First-principles data

| Compound | Space group | System | Functional | Strain at the best simple match to ZnO(0001) [%] | Strain at the best match to ZnO(0001) that keeps its symmetry [%] | Strain at the best simple match to ZnO(0001) that keeps its symmetry [%] | Smallest cell that fits ZnO(0001) within 2% [Å²] |
|---|---|---|---|---|---|---|---|
| MnO4Zn3 | P3m1, #156 | substrate: ZnO(0001) | r²SCAN+U+rVV10 | 0.6 | 0.6 | 0.6 | 9.00 |